4H-SiC (No. 186), W at the Si position, 4H polytype, charge -1, spin 3/2, on the hexagonal site of Si, about C3v symmetry, nucleus: C with 4 Si at 1.88 to 1.91 Å, 4.74 Å from the atom with the most spin, mean of 3 alike / PBEsol on HSE06 geometries (remark: a mean over unlike nuclei or directions) / ¹³C isotropic hyperfine parameter a$_{iso}$: 11.6 MHz / ¹³C anisotropic hyperfine parameter b (A∥ = a + 2b): 0.53 MHz / Voronoi spin population of the atom: 0.021 electrons
C (No. 227), H interstitial, charge 0, spin 1/2, about D3d symmetry, nucleus: C with 4 C at 1.48 to 1.55 Å, 1.48 Å from the atom with the most spin, mean of 6 alike / PBEsol on HSE06 geometries / ¹³C isotropic hyperfine parameter a$_{iso}$: -10.3 MHz / ¹³C anisotropic hyperfine parameter b (A∥ = a + 2b): 0.88 MHz / Voronoi spin population of the atom: 0.001 electrons